According to r2SCAN, a C interstitial (C_i) in TiAlN2 (I4_1/amd) (most stable site, C takes a site of N and pushes that atom out, C next to 1 N, host N displaced off the lattice sites, C taken from diamond) (remark: not checked against measurements) has a solution energy (without zero-point energy) of 4.70 eV.
According to PBEsol on HSE06 geometries, the Ta–H complex (Ta_Hf–H_i) in ordered Hf0.5Zr0.5O2 (Pc) (polar orthorhombic phase, Hf and Zr in alternate (001) planes, charge +1, spin 1/2, about C1 symmetry, nucleus: Hf with 7 O at 2.08 to 2.21 Å and 1 H at 2.44 Å, 3.85 Å from the atom with the most spin) (remark: hardly checked against measurements for such a metal; this charge is never the stable one; the isotropic part lacks core polarization) has an isotropic ¹⁷⁷Hf hyperfine coupling a of 2.75 MHz and an axial ¹⁷⁷Hf hyperfine coupling b (A∥ = a + 2b) of 0.49 MHz.
According to ωB97M-V/SMD//B3LYP-D4, the third transition state in the aqueous cleavage of the Si-Si bond of SiH(OSiH3)2-SiH3 (a cluster model of silicon's native oxide) by F⁻ with NH4⁺ (3 further explicit waters, etchant at 1 mol/L, its parts already together, associative path; at this point: 2 H transfers) has an intrinsic atomic orbital charge on the central Si of 1.74 e and an intrinsic atomic orbital charge on the leaving Si of 0.04 e.
According to r2SCAN, the Pt–Sn complex (Pt_Si–Sn_Si) in Si (charge 0) (remark: such values missed their lab check; the ground state's spin is unsure; one k-point can split like atoms by about 0.3 eV; the frozen core may make Si's shifts 10 to 20% too large) has an initial-state Si 2p binding-energy shift from the perfect crystal (mean over 2 atoms 4.0 Å from the defect's centre) of -0.13 eV, an initial-state Si 2p binding-energy shift from the perfect crystal (mean over 2 atoms 4.1 Å from the defect's centre, the lower in value of 2 sorts there) of -0.15 eV, an initial-state Si 2p binding-energy shift from the perfect crystal (one atom 4.1 Å from the defect's centre, the higher in value of 2 sorts there) of -0.02 eV, an initial-state Si 2p binding-energy shift from the perfect crystal (one atom 4.6 Å from the defect's centre, the lower in value of 2 sorts there) of -0.07 eV, an initial-state Si 2p binding-energy shift from the perfect crystal (one atom 4.6 Å from the defect's centre, the higher in value of 2 sorts there) of 0.02 eV and an initial-state Si 2p binding-energy shift from the perfect crystal (one atom 4.7 Å from the defect's centre) of 0.03 eV.
According to HSE06, F on C's site next to vanadium (V, which isn't a vacancy) on Si's site in 4H-SiC (P63mc) (4H polytype, charge -1, spin 3/2, on the hexagonal site of Si and the quasi-cubic site of C, about Cs symmetry, nucleus: Si with 4 C at 1.84 to 1.91 Å, 3.08 Å from the atom with the most spin, mean of 2 alike) has a net spin on the atom (in its Voronoi cell) of 0.029 electrons, a net s spin on the atom (in its PAW sphere) of 0.004 electrons, a net p spin on the atom (in its PAW sphere) of 0.003 electrons and a net d spin on the atom (in its PAW sphere) of 0.004 electrons.
According to r2SCAN, an H atom (of a hydroxyl; nearest O at 0.986 and 1.74 Å; its O has Ga at 2.12 Å (which has 5 O), In at 2.19 Å (6 O), In at 2.29 Å (6 O)) at interstitial H (charge +1; as a hydroxyl; nearest metals Ga at 2.7 Å, Ga at 2.7 Å, In at 2.8 Å, In at 2.8 Å and In at 3.0 Å) in amorphous In-Ga-Zn oxide (In:Ga:Zn = 4:1:1) (remark: such values missed their lab check, which had only other elements; a learned potential made the glass) has a quadrupole coupling C_Q of ²H of 0.229 MHz and a field-gradient asymmetry η of 0.03.
At the r2SCAN+rVV10 level, Ta(NtBu)(NEt2)3 adsorbed on hydroxylated rutile SnO2(110), with 4.7 terminal OH and 4.7 bridging OH per nm² (coverage 0.58 per nm², reacted: TaC16H40N4 (with H from the surface, on O)) (remark: not checked against measurements; depends on the slab's thickness; other products may be lower) shows a reactive adsorption energy from the gas (negative if exothermic) of -2.00 eV.
At the HSE06 level, the C–Ti complex (C_N–Ti_Al) in AlN (charge +1, spin 1/2, about C3v symmetry, nucleus: Al with 3 N at 1.87 to 1.89 Å and 1 C at 1.98 Å, 1.98 Å from the atom with the most spin, mean of 3 alike) shows a quadrupole coupling eQVzz/h of ²⁷Al of 3.67 MHz, a field-gradient asymmetry η of 0.80, a net spin on the atom (in its Voronoi cell) of 0.007 electrons, a net s spin on the atom (in its PAW sphere) of -0.002 electrons and a net d spin on the atom (in its PAW sphere) of 0.005 electrons.
At the r2SCAN+rVV10 with HSE06 band edges + a hydrogenic model with r2SCAN's band mass level, a Li interstitial (Li_i) in ordered Mg0.5Zn0.5Se (P-4m2) (an ordered alloy, in the growth that favours it most, with chemical potentials relative to the elements of -1.3 eV for Li) (remark: a lower state may be missing; not checked against measurements) shows a formation energy with Fermi level at valence band top (charge 0) of 1.49 eV.
According to HSE06, a Zn interstitial (Zn_i) in ordered Ga0.25Al0.75P (P-43m) (an ordered alloy) (remark: a further charge may be stable; a lower state may be missing; the guest may have taken a host atom's site; this method missed its lab check) has a lowest stable charge of 0.00 e.
According to r2SCAN on HSE06 geometries, Mn on Ga's site next to Sc on Ga's site in wurtzite GaN (P63mc) (charge +1, spin 3/2, about Cs symmetry, nucleus: N with 1 Mn at 1.96 Å and 3 Ga at 1.97 to 1.98 Å, 1.96 Å from the atom with the most spin) has a quadrupole coupling eQVzz/h of ¹⁴N of -1.37 MHz and a net spin on the atom (in its Voronoi cell) of 0.096 electrons.
At the r2SCAN+rVV10//rev-vdW-DF2 level, the reaction Rh(cod)(Cp)* → Rh(cyclo[CH2CH2CHCHCH2CHCHCH])(Cp)* + H* on Rh(211) precovered with 11.2 H per nm² (1.78 nm² cell, cod: 1,5-cyclooctadiene) (remark: the same calculation in rev-vdW-DF2 missed its lab check on clean surfaces' barriers; the barrier may be too high, as the path starts above the reactants' lowest state; the slab's lower magnetic state isn't used) shows an energy of the transition state relative to the gas-phase reactant of -2.50 eV and an energy of the transition state less that on the clean surface, both relative to the gas of 0.82 eV.
According to r2SCAN+rVV10, a shorted capacitor of polar (Pca21) Hf0.5Zr0.5O2 (001) between RuAl(110) electrodes (8 cation planes thick, ordered alloy, CsCl-type RuAl strained to fit the film, abrupt single-domain model, polarization counted from cubic fluorite, with 1/2 O removed and 1/2 F added for each outermost cation at its top interface, polarized away from the top interface, at the interface that the polarization points away from) (remark: not checked against measurements) has a distance from the film's outermost cations to the electrode's first plane of 2.85 Å, a buckling of the electrode's first plane of 0.39 Å, a Bader charge of the nearer half of the electrode of 1.92 e/nm², a mean Bader charge of the film's outermost F of -0.88 e, a mean Bader charge of the film's outermost O of -1.35 e and a greatest height of the film's F beyond its outermost cations of 1.41 Å.
According to DD-r2SCAN, S on As's site next to a vacancy of Ga in CuAu-I ordered InGaAs2 (P-4m2) (an ordered alloy, in its lowest form at each charge) (remark: not checked against measurements) has a lowest principal value of the elastic dipole (positive if it expands the crystal) (charge -2, Fermi level at the valence band top) of -8.3 eV, a middle principal value of the elastic dipole (positive if it expands the crystal) (charge -2, Fermi level at the valence band top) of -6.1 eV and a highest principal value of the elastic dipole (positive if it expands the crystal) (charge -2, Fermi level at the valence band top) of -4.2 eV.
At the r2SCAN on r2SCAN+rVV10 geometries level, intact adsorbed Ta(NtBu)(NEt2)3 on clean C54-TiSi2(001) (coverage 0.64 per nm²) (remark: the thin slab distorts; the surface is metastable, as it has a lower form; partly dissociated, with a bond stretched by over 18%; at best metastable, as a reacted form is lower; a bond of the surface opens) shows a work function with the adsorbate of 3.08 eV.
According to LC-ωPBE, a two-Si-backed N dangling-bond trap near Si3N4 on polar-face Al0.25Ga0.75N (1.8 Å into the amorphous Si3N4 from interface 2, the N face, (000-1), of Al0.25Ga0.75N against Si3N4, total charge 0, reaction: N• + H2 → N-H + H) (remark: one path at one site in one model; the dangling bond's spin starts on another atom; not checked against measurements) has a reaction energy from separated reactants to separated products of -0.33 eV.
According to DD-PBE0 on HSE06 geometries, vanadium at the Zr position in monoclinic ZrO2 (charge 0, spin 1/2, about C1 symmetry, nucleus: O with 1 V at 1.87 Å and 2 Zr at 2.09 to 2.18 Å, 1.87 Å from the atom with the most spin) has an isotropic ¹⁷O hyperfine coupling a of 4.11 MHz, an axial ¹⁷O hyperfine coupling b (A∥ = a + 2b) of -6.34 MHz, a quadrupole coupling eQVzz/h of ¹⁷O of -2.36 MHz and a net spin on the atom (in its Voronoi cell) of 0.015 electrons.
At the ωB97M-V/SMD//B3LYP-D4 level, the aqueous oxidation of the Si-Si bond of SiF-Si at a corner of a ten-atom cage cut from silicon and capped with H, as on a (111) face (a cluster model of silicon) by H2SO5 (3 further explicit waters, etchant at 1 mol/L, its parts already together, one-step oxidation) (remark: this method missed its lab check) shows a Gibbs energy barrier at 25 °C (largest rise from the reactants or any minimum reached first) of 113.0 kJ/mol and a log10 of the Eyring rate per bond in s⁻¹ (25 °C, 1 mol/L of preassociated etchant) of -7.0.
At the r2SCAN level, Bi_i in amorphous Ta75Si25 (relaxed from the largest voids, mean over sites) (remark: this method missed its lab check; a learned potential made the glass; some hops end in hardly any well; single hops understate the barrier to diffusion) shows a barrier of the easiest single hop of 2.22 eV and a solution energy at the easiest hop's saddle (against bulk Bi) of 5.13 eV.
According to HISS, the oxygen vacancy with an added nitrogen atom near the interface of orthorhombic HfO2(100) deposited on amorphous SiO2 (0.3 Å into the orthorhombic HfO2 from interface 1) (remark: one site in one model; the defect moves or rebonds away from this site; includes a wider rearrangement of the stack; the same calculation in HSE06 missed its lab check) has a transition level above valence band of orthorhombic HfO2 (+5/0) of 2.71 eV and a transition level above valence band of orthorhombic HfO2 (+5/-1) of 2.74 eV.
At the RPBE//r2SCAN+rVV10 level, the reaction PH3(g) → PH2* + H* (dissociative adsorption; PH2 goes to the In atom and H to the As atom) at two bonded surface atoms (bare In and bare As) on clean GaAs(110) (1.35 nm² cell) (remark: r2SCAN+rVV10 missed its lab check on barriers; the adsorbed state is at another site) shows an activation barrier (from the adsorbed state) of 1.43 eV.
According to rev-vdW-DF2, the reaction Ru(tmm)(CO)3* → Ru(CH2C(CH)CH2)(CO)3* + H* on Ru(10-15) precovered with 8.9 CO per nm² (1.69 nm² cell, tmm: trimethylenemethane) (remark: this method missed its lab check on clean surfaces' barriers) has an energy of the transition state relative to the gas-phase reactant of -1.71 eV and an energy of the transition state less that on the clean surface, both relative to the gas of 2.36 eV.
According to PW6B95-D3(BJ)//ωB97X-D3(BJ), the product complex of the gas-phase protolysis WH2Cp2 + CH3SH → WH2(CH3S)Cp + CpH (singlet) (remark: not checked against measurements) has an enthalpy at 298 K relative to the separated reactants of 20.9 kJ/mol.
According to r2SCAN, Sn at the Se position (Sn_Se) in ordered Mg0.25Zn0.75Se (P-43m) (an ordered alloy) (remark: this charge state isn't settled) has a distance from the Sn atom to its nearest neighbour, Zn (charge +1) of 2.55 Å and a displacement of the Sn atom from the lattice site (charge +1) of 0.61 Å.